Simulation summary

With PBEsol at r2SCAN's lattice, we obtain for a substitutional Be impurity at the Ga site paired with a vacant N site in gallium nitride (trigonal C_3v center, charge q = 0) an average Be–N bond length over 3 bonds to the defect Be of 1.713 Å.